Computed values

Q: What does GGA-PBEsol give for Ag1 S1 Se1 Y1 (No. 166)?
A: The bulk modulus is 71 GPa.

Task: estimate the rVV10 result for Ge2 S1 Se1 Sn2 Te2 (No. 6).
Answer: bulk modulus 26 GPa

Q: What does PET-OMAD-S (machine-learned potential) give for Ta5Nb3 (P4/mmm)?
A: The bulk modulus is 164 GPa.

Task: estimate the LDA result for NaLiCuPS4 (I-4).
Answer: bulk modulus 48 GPa